First-principles data

Compound & Case & Functional & Remark & Average electrostatic potential at the atoms of layer 2 relative to those of layer 1 (layers numbered from the bottom) [mV] & Average electrostatic potential at the atoms of layer 3 relative to those of layer 2 (layers numbered from the bottom) [mV] & Average electrostatic potential at the atoms of layer 4 relative to those of layer 3 (layers numbered from the bottom) [mV] & Average electrostatic potential at the atoms of layer 5 relative to those of layer 4 (layers numbered from the bottom) [mV] & Average electrostatic potential at the atoms of layer 6 relative to those of layer 5 (layers numbered from the bottom) [mV] \\
\hline
WSe2 6-layer with stacking sequence AbA/BcB/CaC/BcB/CaC/AbA & sites labeled bottom to top, uppercase for anions and lowercase for cations & LDA & not checked against measurements & -52.5 & -63.2 & 60.8 & -63.6 & -78.3 \\